1. Rb₁₁Ag₃O₅ (space group R3m), wavelength: 633, thickness: 10: DFT-r2SCAN least plasma energy over polarisations 0.00 eV, ratio of the second-greatest to the greatest of the three principal plasma energies 1, width of the clear window above the lowest plasmon 1.02 eV, reflectance at 633 nm 8 %, plasmonic quality −ε1/ε2 at 633 nm 0.00, lightness L* 30
2. half-Heusler TiIrSb (space group F-43m): optB86b-vdW density 10.38 g/cm³, energy above competing phases -132 meV/atom
3. MgAlZr6N8 (space group P3m1): DFT-PBEsol formation energy -1.7 eV/atom
4. 3R-CuFeO₂: r2SCAN+U bulk modulus 161 GPa [experimental value: bulk modulus = 156 GPa (delafossite, powder, 3rd-order Birch-Murnaghan fit, high-pressure XRD)]